Computed values

## tetragonal Au12AgMg3 (P4/mmm, tetragonal)
r2SCAN meta-GGA results
resistivity–mean free path product along the worst axis: 10.9 ×10⁻¹⁶ Ω m²

## tetragonal Mn2CrV (P4/mmm, tetragonal)
r2SCAN meta-GGA results
resistivity–mean free path product along the worst axis: 13.9 ×10⁻¹⁶ Ω m²
spin polarization of the current: 95 %

## VCrC (P21/c)
r2SCAN meta-GGA results
resistivity–mean free path product along the worst axis: 33.8 ×10⁻¹⁶ Ω m²

## tetragonal AsTe (I4/mmm, tetragonal)
r2SCAN+rVV10 results
resistivity–mean free path product along the worst axis: 12.4 ×10⁻¹⁶ Ω m²

## orthorhombic Y4As3Te (Pmmm, orthorhombic)
r2SCAN+rVV10 results
resistivity–mean free path product along the worst axis: 31.8 ×10⁻¹⁶ Ω m²

## rhombohedral Zr2MgN (R3m, rhombohedral)
r2SCAN meta-GGA results
resistivity–mean free path product along the worst axis: 20.6 ×10⁻¹⁶ Ω m²

## tetragonal Al4Au3PdSr2 (P-4m2, tetragonal)
r2SCAN meta-GGA results
resistivity–mean free path product along the worst axis: 27.0 ×10⁻¹⁶ Ω m²

## Ta4Nb2C3P3 (C2/c)
r2SCAN meta-GGA results
resistivity–mean free path product along the worst axis: 14.4 ×10⁻¹⁶ Ω m²

## Y2RuAg2 (I4/mmm)
r2SCAN meta-GGA results
resistivity–mean free path product along the worst axis: 21.6 ×10⁻¹⁶ Ω m²

## SrIr2Sn2 (P4/nmm)
r2SCAN meta-GGA results
resistivity–mean free path product along the worst axis: 61.1 ×10⁻¹⁶ Ω m²

## tetragonal ZnZr2Sb3 (P-4m2, tetragonal)
r2SCAN meta-GGA results
resistivity–mean free path product along the worst axis: 39.1 ×10⁻¹⁶ Ω m²

## orthorhombic IrNi3Y4 (Pmm2, orthorhombic)
r2SCAN meta-GGA results
resistivity–mean free path product along the worst axis: 33.8 ×10⁻¹⁶ Ω m²

## orthorhombic Y3SbTe2 (Immm, orthorhombic)
r2SCAN+rVV10 results
resistivity–mean free path product along the worst axis: 18.7 ×10⁻¹⁶ Ω m²

## ZrNbGeC (P-3m1)
r2SCAN meta-GGA results
resistivity–mean free path product along the worst axis: 27.1 ×10⁻¹⁶ Ω m²

## hexagonal AlPdPr (P-62m, hexagonal)
r2SCAN meta-GGA results
resistivity–mean free path product along the worst axis: 29.2 ×10⁻¹⁶ Ω m²

## monoclinic VAc2N3 (C2/c, monoclinic)
r2SCAN meta-GGA results
resistivity–mean free path product along the worst axis: 70.0 ×10⁻¹⁶ Ω m²
spin polarization of the current: -2 %

## Pd2PtGa (P4/mmm)
r2SCAN meta-GGA results
resistivity–mean free path product along the worst axis: 9.29 ×10⁻¹⁶ Ω m²

## monoclinic Ag5SbTe6 (C2/m, monoclinic)
r2SCAN+rVV10 results
resistivity–mean free path product along the worst axis: 20.0 ×10⁻¹⁶ Ω m²

## Cu5As (Cmmm)
r2SCAN meta-GGA results
resistivity–mean free path product along the worst axis: 11.2 ×10⁻¹⁶ Ω m²

## CaNbVIr2 (I-4m2)
r2SCAN meta-GGA results
resistivity–mean free path product along the worst axis: 20.2 ×10⁻¹⁶ Ω m²
spin polarization of the current: 10 %

## tetragonal ordered V2In0.5Al0.5 (P4/mmm, tetragonal)
r2SCAN meta-GGA results
resistivity–mean free path product along the worst axis: 117 ×10⁻¹⁶ Ω m²

## monoclinic Ga2Cu6Pt (C2/c, monoclinic)
r2SCAN meta-GGA results
resistivity–mean free path product along the worst axis: 17.4 ×10⁻¹⁶ Ω m²

## monoclinic Hf8ON2 (C2/m, monoclinic)
r2SCAN meta-GGA results
resistivity–mean free path product along the worst axis: 29.2 ×10⁻¹⁶ Ω m²

## orthorhombic Al3CuSc3 (Imm2, orthorhombic)
r2SCAN meta-GGA results
resistivity–mean free path product along the worst axis: 31.7 ×10⁻¹⁶ Ω m²
spin polarization of the current: 8 %